1. LiClO4·H2O (C2/c): r²SCAN (remark: without LO-TO splitting) highest zone-center phonon frequency 3693 cm⁻¹
2. BiAl(BO3)2 (C2): r²SCAN (remark: without LO-TO splitting) highest zone-center phonon frequency 1449 cm⁻¹